InB₂N₂P (Amm2)
functional: mBJ
directional harmonic mean hole mass ⟨1/mh*⟩⁻¹: 1.504 mₑ

W3MoS8, sheet, -2% uniaxial strain in its plane, at right angles to a shortest lattice vector
functional: HSE06@PBE
computed band gap Eg: 2.40 eV

Si₄Ge₃C (P4̄3m), uniaxially strained by -1.5% along [111], zero transverse strain
functional: PBEsol
remark: doubtful: it includes the strain energy of another functional's geometry
elastic strain energy: 0.125 meV per atom

TlGaSeTe (R3m), +3.6% shear strain between [1-100] and [0001]
functional: HSE06@PBE
remark: doubtful: the step to a band edge, which was taken from another method's bands, may not hold here
computed lowest direct bandgap: 0.189 eV